Computed values

ZrS2, two-dimensional crystal, +2% biaxial strain in its plane by GGA-PBEsol -> strain energy per atom 8.452 meV/atom, average in-plane stress (tensile positive) 1.718 N/m
Sr3AlNbO7 (I4mm), -0.5% biaxial strain in the (001) plane by GGA-PBEsol -> strain energy per atom 0.609 meV/atom, mean biaxial stress (tension positive) -1.398 GPa
2H-Si0.5Ge0.5, +2.4% biaxial strain in the (10-10) plane by PET-OMat-S (machine-learned potential) -> strain energy per atom 12.37 meV/atom, mean biaxial stress (tension positive) 3.663 GPa
Cd2GeSiO6 (R3), +2.4% uniaxial strain along [0001] by PET-OMat-S (machine-learned potential) -> strain energy per atom 3.648 meV/atom, uniaxial stress σ (positive in tension) 4.302 GPa
anatase HfO2 (I41/amd), +1% biaxial strain in the (001) plane by r²SCAN -> strain energy per atom 2.545 meV/atom, mean biaxial stress (tension positive) 3.097 GPa
Ta3Ga2 (P4/mbm), +2% biaxial strain in the (110) plane, other dimensions held by PET-OMat-S (machine-learned potential) -> strain energy per atom 16.51 meV/atom, mean biaxial stress (tension positive) 7.486 GPa
cubic K3Bi (Fm-3m), +1% uniaxial strain along [110] by r²SCAN -> strain energy per atom 0.202 meV/atom, uniaxial stress σ (positive in tension) 0.175 GPa
ZnHgSSe (R3m), +1% biaxial strain in the (0001) plane, other dimensions held by Stillinger-Weber (force field) -> strain energy per atom 2.456 meV/atom, mean biaxial stress (tension positive) 1.608 GPa
TiNbSi4 (F222), -3.6% biaxial strain in the (010) plane, other dimensions held by PET-OMat-S (machine-learned potential) -> strain energy per atom 57.98 meV/atom, mean biaxial stress (tension positive) -19.44 GPa
InGaPSb (Pmm2), +2% biaxial strain in the (001) plane, other dimensions held by GGA-PBEsol -> strain energy per atom 7.951 meV/atom, mean biaxial stress (tension positive) 2.342 GPa
Sn3GeO8 (Pmmm), +0.75% shear strain between [001] and [010] by revPBE+D3 -> strain energy per atom -0.251 meV/atom, τ_shear -0.300 GPa
SrAg2Hg (Cmcm), +3.6% uniaxial strain along [001] by CHGNet 0.3.0 (machine-learned potential) -> strain energy per atom 1.918 meV/atom, uniaxial stress σ (positive in tension) 0.678 GPa
ordered Si0.5Ge0.25Sn0.25 (Pmm2), +2% biaxial strain in the (001) plane by GGA-PBE -> strain energy per atom 6.944 meV/atom, mean biaxial stress (tension positive) 2.173 GPa
BaSb2 (P21/m), +3% uniaxial strain along [010], other dimensions held by GGA-PBE -> strain energy per atom 6.188 meV/atom, uniaxial stress σ (positive in tension) 1.736 GPa
In2AlAs2Sb (Imm2), +2.25% shear strain between [010] and [001] by GGA-PBE -> strain energy per atom 1.571 meV/atom, τ_shear 0.767 GPa
TiSiC2 (P3m1), -2% biaxial strain in the (0001) plane by GGA-PBE -> strain energy per atom 9.711 meV/atom, mean biaxial stress (tension positive) -6.744 GPa